{"formula": "Al on Si's site with added H near the interface of nitrided SiO2 on the polar faces of 4H-SiC", "case": "3.1 Å into the 4H-SiC from interface 1, the Si face, (0001), of 4H-SiC against nitrided SiO2", "xc": "DFT-r2SCAN", "remark": "one site in one model; shallow levels aren't counted", "stable charge state q for all Fermi levels in the 4H-SiC gap [e]": 0.00}
{"formula": "amorphous HfO2 layer contacted on both sides by Ru(0001)", "case": "O atom (bonded to 3 Hf at 2.15 to 2.20 Å and 1 Ru at 2.17 Å; 2.2 Å into the amorphous HfO2 from the electrode's outer plane) in a stack", "xc": "LAK ΔSCF on r2SCAN geometries", "remark": "atoms' shifts narrowly missed their lab check; one small model of the interface; the stack has a lower, rebuilt form; the oxide's binding energies are probably too high", "XPS binding energy of O 1s with respect to the Fermi level, calibrated to a single experimental line [eV]": 530.16}